Calculated properties

formula, symmetry, case, functional, remark, calculated gap between filled and empty levels [eV]
chalcopyrite CuInSe2, "I-42d, no. 122", -, r²SCAN, -, 0.037
C, -, "substitutional B (B_C) in a sheet, sublattice concentration 1/32", PBE+D3(BJ), "doubtful: the moment doesn't fit the electron count, so bands are partly filled on this k-mesh", 0.000
WMoS2Se2, "P-6m2, no. 187", "N dopant on a S site (N_S), sublattice concentration 1/8", r2SCAN+rVV10, -, 0.000
Cd3S2Se, P3m1, "neutral Cd-on-Se antisite, 24-atom cell", GGA-PBEsol, doubtful, 0.081